Calculated properties

[CCSD(T)//ωB97X-D3(BJ)] gas-phase dissociative ionization e⁻ + GeHMeCl2 → GeHCl2 + CH3⁺ + 2 e⁻ (remark: not checked against measurements): thermochemical threshold energy at 0 K = 13.25 eV
[ωB97M-V//ωB97X-D3(BJ)] gas-phase ion-pair formation e⁻ + WCp(CO) → WCp⁻ + CO⁺ + e⁻ (remark: not checked against measurements; a ground state's spin is unsure): thermochemical threshold energy at 0 K = 15.73 eV
[ωB97M-V//ωB97X-D3(BJ)] Ge(OH)2⁺ formation from gas-phase GeF(OH)2 (e⁻ + GeF(OH)2 → Ge(OH)2⁺ + F + 2e⁻) (remark: not checked against measurements): thermochemical threshold energy at 0 K = 12.76 eV
[CCSD(T)//ωB97X-D3(BJ)] gas-phase dissociative ionization e⁻ + Hf(OEt) → Hf + OEt⁺ (rearranged) + 2 e⁻ (remark: not checked against measurements; an atom's spin-orbit lowering may be too small): thermochemical threshold energy at 0 K = 11.65 eV
[CCSD(T)//ωB97X-D3(BJ)] dissociative electron ionisation of an isolated TiOCl molecule giving neutral TiO, Cl⁺ and 2 outgoing electrons (remark: not checked against measurements; some of this molecule's thresholds have a large triples correction): thermochemical threshold energy at 0 K = 17.53 eV
[CCSD(T)//ωB97X-D3(BJ)] H atom elimination from AsH2 upon gas-phase electron capture to leave the AsH⁻ anion (remark: not checked against measurements): thermochemical threshold energy at 0 K = 1.87 eV
[r2SCAN-D4//ωB97X-D3(BJ)] dissociative electron ionisation of an isolated RuCl3(OH) molecule giving neutral RuCl2(OH), Cl⁺ and 2 outgoing electrons (remark: not checked against measurements; a ground state's spin is unsure): thermochemical threshold energy at 0 K = 15.70 eV
[CCSD(T)//ωB97X-D3(BJ)] electron-impact ion-pair formation from gas-phase SnCl2(CO) giving SnCl(CO)⁺ and Cl⁻ (remark: not checked against measurements): thermochemical threshold energy at 0 K = 7.24 eV
[B2GP-PLYP-D3(BJ)//ωB97X-D3(BJ)] the gas-phase dissociative ionization e⁻ + SiFClBrI → SiFClBr + I⁺ + 2 e⁻ (remark: not checked against measurements): thermochemical threshold energy at 0 K = 13.39 eV
[B2GP-PLYP-D3(BJ)//ωB97X-D3(BJ)] gas-phase dissociative electron attachment e⁻ + B(vinyl) → B + C2H3⁻ (remark: not checked against measurements): thermochemical threshold energy at 0 K = 3.61 eV
[B2GP-PLYP-D3(BJ)//ωB97X-D3(BJ)] gas-phase dissociative electron attachment e⁻ + AlBr3(SMe2) → AlBr3⁻ + Me2S (remark: not checked against measurements): thermochemical threshold energy at 0 K = -0.19 eV
[r2SCAN-D4//ωB97X-D3(BJ)] gas-phase dissociative electron attachment e⁻ + c-C4H6F2 → C4H6F⁻ (SMILES F[C]1CCC1) + F, parent molecule: 1,1-difluorocyclobutane (remark: not checked against measurements): thermochemical threshold energy at 0 K = 4.91 eV
[r2SCAN-D4//ωB97X-D3(BJ)] gas-phase F⁺ formation via e⁻ + ScF → Sc + F⁺ + 2e⁻ (remark: not checked against measurements): thermochemical threshold energy at 0 K = 24.06 eV
[CCSD(T)//ωB97X-D3(BJ)] the gas-phase dissociative ionization e⁻ + Ni(PF3) → Ni + PF3⁺ + 2 e⁻ (remark: not checked against measurements; some of this molecule's thresholds have a large triples correction): thermochemical threshold energy at 0 K = 13.13 eV
[r2SCAN-D4//ωB97X-D3(BJ)] gas-phase dissociative electron attachment e⁻ + C6H5Br → Ph + Br⁻, parent molecule: bromobenzene (remark: not checked against measurements): thermochemical threshold energy at 0 K = 0.05 eV
[B2GP-PLYP-D3(BJ)//ωB97X-D3(BJ)] dissociative ionization of gaseous SnCl(OH) to SnCl⁺ + OH + 2e⁻ by electron impact (remark: not checked against measurements): thermochemical threshold energy at 0 K = 11.13 eV
[r2SCAN-D4//ωB97X-D3(BJ)] the gas-phase ion-pair formation e⁻ + AlMe2Br → AlMeBr⁺ + CH3⁻ + e⁻ (remark: not checked against measurements): thermochemical threshold energy at 0 K = 10.32 eV
[CCSD(T)//ωB97X-D3(BJ)] LuO⁺ formation from gas-phase LuOCl (e⁻ + LuOCl → LuO⁺ + Cl + 2e⁻) (remark: not checked against measurements): thermochemical threshold energy at 0 K = 11.12 eV
[B2GP-PLYP-D3(BJ)//ωB97X-D3(BJ)] dissociative electron ionisation of an isolated Sn(O)H molecule giving neutral SnO, H⁺ and 2 outgoing electrons (remark: not checked against measurements): thermochemical threshold energy at 0 K = 13.93 eV
[PBE0-D3(BJ)//ωB97X-D3(BJ)] dissociative ionization of gaseous SiF2(NCO) to SiF2⁺ + NCO + 2e⁻ by electron impact (remark: not checked against measurements): thermochemical threshold energy at 0 K = 13.75 eV
[B2GP-PLYP-D3(BJ)//ωB97X-D3(BJ)] gas-phase dissociative ionization e⁻ + Rh(MeCp)(C4H6) → Rh(MeCp)⁺ + 1,3-C4H6 + 2 e⁻, ligand: butadiene (remark: not checked against measurements): thermochemical threshold energy at 0 K = 10.00 eV
[r2SCAN-D4//ωB97X-D3(BJ)] the gas-phase dissociative electron attachment e⁻ + GeH2FCl → GeHFCl⁻ + H (remark: not checked against measurements): thermochemical threshold energy at 0 K = 0.60 eV
[B2GP-PLYP-D3(BJ)//ωB97X-D3(BJ)] gas-phase dissociative electron attachment e⁻ + Cu(nacnac)(PH3) → Cu(PH3)⁻ (as loosely held pieces) + nacnac, nacnac: N,N'-dimethyl-2,4-pentanediiminato (remark: not checked against measurements; spin-contaminated): thermochemical threshold energy at 0 K = 3.84 eV
[r2SCAN-D4//ωB97X-D3(BJ)] dissociative ionization of gaseous InCl2(NH2) to InCl2⁺ + NH2 + 2e⁻ by electron impact (remark: not checked against measurements): thermochemical threshold energy at 0 K = 10.93 eV